First-principles data

GGA-PBE predicts that O6 Pb1 Sr1 Ti2 (P4mm) has a volume of 12.9 Å³/atom.